## PbHgO3 in R3c
r2SCAN meta-GGA results
spectral width of the hyperbolic region: 0.00 eV
metric chroma (C*): 1
L*: 53
color coordinate a*: 1
colour coordinate b*: -1
integrated solar absorptance A_sol of an optically flat surface: 78 %

## Na8Pd3As in R3m
r2SCAN meta-GGA results
spectral width of the hyperbolic region: 0.00 eV
metric chroma (C*): 1
L*: 81
color coordinate a*: 0.00
colour coordinate b*: 1
lowest principal plasma energy: 2.06 eV

## Nb2CSe2 in P-3m1
r2SCAN meta-GGA results
spectral width of the hyperbolic region: 0.00 eV
metric chroma (C*): 6
L*: 68
color coordinate a*: 4
colour coordinate b*: -4
lowest principal plasma energy: 0.88 eV

## MgCu2-type BaPd2
r2SCAN meta-GGA results
spectral width of the hyperbolic region: 0.00 eV
metric chroma (C*): 5
L*: 77
color coordinate a*: 0.00
colour coordinate b*: 5
lowest principal plasma energy: 2.00 eV

## MgHgIn in I4mm
r2SCAN meta-GGA results
spectral width of the hyperbolic region: 0.00 eV
metric chroma (C*): 2
L*: 92
color coordinate a*: -1
colour coordinate b*: -2
lowest principal plasma energy: 7.32 eV

## HfRhGa in P-62m
r2SCAN meta-GGA results
spectral width of the hyperbolic region: 0.00 eV
metric chroma (C*): 4
L*: 76
color coordinate a*: -2
colour coordinate b*: -4
lowest principal plasma energy: 2.56 eV

## SrNiGe in Pnma
r2SCAN meta-GGA results
spectral width of the hyperbolic region: 0.00 eV
metric chroma (C*): 8
L*: 72
color coordinate a*: 1
colour coordinate b*: 8
lowest principal plasma energy: 1.59 eV

## Sc2SnP in R-3m
r2SCAN meta-GGA results
spectral width of the hyperbolic region: 0.00 eV
metric chroma (C*): 1
L*: 73
color coordinate a*: 1
colour coordinate b*: 0.00
lowest principal plasma energy: 2.28 eV

## Pd2Te4Se3 in P3m1
r2SCAN+rVV10 results
spectral width of the hyperbolic region: 0.00 eV
metric chroma (C*): 1
L*: 87
color coordinate a*: 1
colour coordinate b*: 0.00
lowest principal plasma energy: 2.87 eV

## CaGaSn in P63/mmc
r2SCAN meta-GGA results
spectral width of the hyperbolic region: 0.00 eV
metric chroma (C*): 1
L*: 81
color coordinate a*: 0.00
colour coordinate b*: 0.00
lowest principal plasma energy: 1.60 eV

## Hf6NiSi2 in P-62m
r2SCAN meta-GGA results
spectral width of the hyperbolic region: 0.00 eV
metric chroma (C*): 3
L*: 77
color coordinate a*: 3
colour coordinate b*: 0.00
lowest principal plasma energy: 2.16 eV

## CaF2-type nickel disilicide
r2SCAN meta-GGA results
spectral width of the hyperbolic region: 0.00 eV
metric chroma (C*): 7
L*: 73
color coordinate a*: -1
colour coordinate b*: -7
lowest principal plasma energy: 5.37 eV